Calculated properties

Task: estimate the r2SCAN+rVV10 result for SiH4/hydroxylated β-Ga2O3(010) with terminal and bridging OH coverages of 5.8 and 5.8 nm⁻² respectively (not dissociated, surface concentration 0.73E14 cm-2).
Answer: smallest interatomic distance between non-bonded adsorbate H and surface Ga atoms 2.42 Å and maximum adsorption-induced Si–H bond length change 0.008 Å

Task: estimate the r2SCAN+rVV10 result for Si2H6 on an a-InGaZnO4 surface with an OH density of 6.9 nm⁻² (not dissociated, surface concentration 0.86E14 cm-2) (remark: one small patch, and a learned potential made the glass; the surface is metastable, as it has a lower form; at best metastable, as a reacted form is lower in r2SCAN+rVV10).
Answer: smallest interatomic distance between non-bonded adsorbate H and surface Ga atoms 2.54 Å, maximum adsorption-induced Si–H bond length change 0.008 Å and largest Si-Si bond length change, adsorbed minus free molecule 0.002 Å